Crystal  Symmetry  Case  Method  Remark  Result
AuCuSn2  Imm2  -  PBEsol  -  D(E) averaged from about 0.2 eV below to about 0.2 eV above E_F 0.338 states/eV per atom
Pd2Fe3  I4/mmm, #139  -  PBEsol  doubtful  D(E) averaged from about 0.2 eV below to about 0.2 eV above E_F 0.743 states/eV per atom; spin polarization ratio near the Fermi energy -33.27 %
NbSnSr2O6  P4/mmm, #123  -  PBE  -  D(E) averaged from about 0.2 eV below to about 0.2 eV above E_F 0.314 states/eV per atom
copper dichloride (CuCl2)  P4/mmm, #123  -  r2SCAN+D3(BJ)  doubtful  D(E) averaged from about 0.2 eV below to about 0.2 eV above E_F 0.471 states/eV per atom
niobium(II) sulfide (NbS)  P-6m2, #187  -  PBEsol  -  D(E) averaged from about 0.2 eV below to about 0.2 eV above E_F 0.595 states/eV per atom; average Fermi velocity 5.861 10⁵ m/s
IrTiSi2  P4/mmm, #123  -  BLYP  -  D(E) averaged from about 0.2 eV below to about 0.2 eV above E_F 0.551 states/eV per atom; average Fermi velocity 4.315 10⁵ m/s
AlCuRu  Fmmm, #69  -  PBEsol  -  D(E) averaged from about 0.2 eV below to about 0.2 eV above E_F 0.590 states/eV per atom
W3Ge2Si4  Cm  +2.25% biaxial strain in the (001) plane, other dimensions held  r2SCAN  -  D(E) averaged from about 0.2 eV below to about 0.2 eV above E_F 0.120 states/eV per atom; mean in-plane stress σ_∥ (positive = tensile) 11.15 GPa